Simulation summary

crystal  symmetry  system  theory  remark  result
Al2Ga5InSb8  #1  neutral antisite In on the Al sublattice (site 1 of 2), 32-atom cell, μi = μi(pure element)  r2SCAN meta-GGA  -  E_form 0.23 eV
stannite SnFeCu2S4  -  (100) facet, 13.5 Å thick layer  r2SCAN meta-GGA  not the ground state  mean density of states in a window of roughly ±0.2 eV centred on EF 0.298 states/eV per atom; spin polarisation near the Fermi level 46.52 %; maximum site-projected spin moment 3.429 μ_B
InCa3N3  #63  (001) facet, 7.5 Å thick layer  HSE06 hybrid DFT  -  calculated band gap Eg 1.16 eV
GaPu3  #221  -  r2SCAN meta-GGA  not the ground state  mean density of states in a window of roughly ±0.2 eV centred on EF 0.909 states/eV per atom; avg. Fermi velocity vF 2.256 10⁵ m/s; spin polarisation near the Fermi level 47.30 %; maximum site-projected spin moment 5.548 μ_B